Computed values

HSE12s run on Ag3TiF7 (space group R3m) finished: calculated lowest direct bandgap = 3.916 eV
HSEsol run on GaVO4 (space group I-4) finished: calculated lowest direct bandgap = 5.295 eV